DFT results

α-cristobalite SiO2(101) slab bearing 4.9 single silanols (≡Si-OH) per square nanometer of surface, band of the symmetric C-H stretch of CH3 bonded to N (6 modes per cell) at the reacting site after the step Ge-O-H* + Hf(NMe2)4 → Ge-O-Hf(NMe2)3* + HNMe2 (earlier: GeCl4 binds at O-H and loses Cl as HCl, then H2O replaces the grafted group's Cl with OH, releasing HCl (three times)), lateral cell size 1.6 nm² | rev-vdW-DF2 (remark: not checked against measurements; the product may have lower forms) | IIR per cell (E ⊥ surface) 220 km/mol
Si22C22O33H66 model of organosilicate glass (SiCOH) with a methyl-to-silicon ratio of 1, reaction Si-O + H2S → Si-SH + H-O of one molecule with one Si-O bond, at a typical Si–O–Si linkage of 133°, breaking bond 1.63 Å, target Si bonded to 3 O and 1 C, leaving O to 2 Si | r²SCAN on r²SCAN+rVV10 geometries (remark: not checked against measurements; the glass is a bond-switching model) | insertion energy of the intact molecule from the gas phase to a site beside the bond in the empty glass 0.28 eV
a-In-Ga-O (cation ratio In:Ga = 1:1), O atom (bonded to 1 In and 2 Ga; to 1 In and 3 Ga without the defect; 2.14 Å from the defect) at an O vacancy holding two H (charge +2; as one H on metal and a hydroxyl; the missing O was bonded to 2 In and 2 Ga; nearest metals Ga at 2.0 Å, In at 2.3 Å, Ga at 2.3 Å, In at 3.0 Å and In at 3.3 Å) | HSE06 on r²SCAN geometries (remark: such values missed their lab check; a learned potential made the glass) | NQCC C_Q for ¹⁷O 4.32 MHz
reduced-density amorphous InGaZnO4 (ρ = 4.75 g cm⁻³), Zn atom (bonded to 4 O; 2.04 Å from the defect) at an O vacancy with one H 4.1 Å away (charge +1; as H on metal; the missing O was bonded to 2 Ga and 1 Zn; the metals nearest to the vacant site are Zn at 2.0 Å, Ga at 2.5 Å, Ga at 3.3 Å, In at 3.6 Å and In at 3.7 Å) | r²SCAN (remark: such values missed their lab check; a learned potential made the glass; includes a lasting rearrangement of the glass) | QCC C_Q for Zn-67 -32.0 MHz | EFG tensor asymmetry 0.79
alpha-quartz GeO2 in P3_121, hafnium-silicon pair (Hf(Ge)–Si(Ge)), charge 0, C1 symmetry, local vibrational mode: the 4th highest of 9, mostly of atoms other than the defect's Si | r²SCAN (remark: its lab check passed, but had no case like this; may lie within the host's longitudinal optical band) | harmonic vibrational wavenumber 999 cm^-1
fluorinated monoclinic HfO2(-111) surface with 18.3 F atoms per nm², recoil ejection of HfF from the surface, collective outward-normal kick to HfF, 3 Hf-O and 4 Hf-F surface bonds, Hf 1.78 Å below the highest atom, 1.31 nm² cell, 0 K | RPBE on r²SCAN geometries (remark: not checked against measurements) | energy cost of removing a neutral HfF group with both fragment and surface held rigid 17.59 eV
the product complex of the gas-phase ligand exchange RuOF4 + Al(C2H5)3 → RuO(C2H5)F3 + Al(C2H5)2F, singlet | ωB97X-D3(BJ) | d(Ru–F) for the bond broken by the reaction 2.16 Å | Mayer bond order of the Ru–F bond broken in the reaction 0.35 | d(Al–C) for the bond broken by the reaction 3.52 Å | Mayer bond order of the Al–C bond broken in the reaction 0.00 | d(Ru–C) for the bond formed by the reaction 2.09 Å | Mayer bond order of the Ru–C bond formed in the reaction 0.93
SiC in F-43m, undissociated screw dislocation with interstitial Na at its core,, Burgers vector 1/2⟨110⟩, line along ⟨110⟩, core structure: glide set, reconstructed with a double period, one defect per 12.3 Å of line | r²SCAN | nearest-neighbor distance of Na in bulk, q = +1 1.99 Å | net charge on the sodium atom from Löwdin population analysis, for the bulk defect with total charge +1 0.80 e
initially bare Cu2O(111), after adsorbing 4.8 HCl per nm², 1.24 nm² cell | r²SCAN+rVV10 (remark: a rebuilt layer, which a real surface needn't reach) | mean net atomic charge (Bader) of added H with 1 O neighbours 0.63 e | d(H-O), mean for added H bonded to 1 O 0.998 Å
WO3 (amorphous), one N2 molecule | r²SCAN+rVV10 (remark: not checked against measurements; a learned potential made the glass; its cells are open ones, with large voids; in some cells the gas only turns or shifts at the saddle, or a lower path may be missing, or the top is approximate, as no saddle converged, or what the saddle joins is unconfirmed, or counted from a lower form of the glass, or the barrier is only a lower bound for its path) | energy barrier for diffusion along the easiest path through the glass (highest point minus lowest-energy site, median of 3 supercells) 0.18 eV | ZPVE-corrected diffusion energy barrier (top of the easiest percolation path through the glass, lowest-energy site taken as zero, median over 3 cells) 0.16 eV
otherwise clean InN(10-10), reaction CH3* + H* → CH4(g) (recombinative desorption) at two top atoms that face each other across a trough (In-CH3 and N-H), 1.61 nm² cell | HSE06-D3(BJ)//r²SCAN+rVV10 (remark: not checked against measurements) | net reaction energy to the desorbed, separated products 1.31 eV | reaction energy to the adsorbed products, before desorption 1.02 eV | E_des of the gaseous product 0.29 eV
cleavage of the Sn-O bond of a Sn(CH3)2(OH)-OSn(OH)2CH3 model cluster (tin-oxo resist) by the anion HF2⁻ in water, 1 M etchant, 3 more waters treated explicitly, bond from the metal to the incoming group forms first | B3LYP-D4/C-PCM (remark: this method missed its lab check; the metal has fewer neighbors than in many solids, so may react far more easily than its film; the metal may hold too few waters; ωB97M-V's barriers on metals are below measured ones; forms with a further bridge, which can be much lower, were left out) | increase in Gibbs energy at 25 °C across the pair of points setting the barrier in ωB97M-V 37.0 kJ mol⁻¹